Calculated properties

With r2SCAN, we obtain for a (010) slab of Ti5In (thickness ≈ 12 Å, Nb substituted for the outermost Ti) a DOS near E_F (about ±0.2 eV) of 1.375 states/eV per atom.